Calculated properties

With r2SCAN+rVV10, we obtain for tetragonal Ru3CoNiAl5 (space group P4mm) (at 4 GPa) a mean atomic volume of 12.3 Å³ per atom.